First-principles data

When the nearest metal to an H on metal at an O vacancy holding one H (charge +1) in amorphous form of InGaZnO4 is calculated with HSE06 ΔSCF on r²SCAN geometries (remark: not checked against measurements; a learned potential made the glass; some sites include a lasting rearrangement of the glass), the scatter (1σ) of the core-level Ga 2p binding-energy shift (over 22 sites where that is Ga) is 0.27 eV.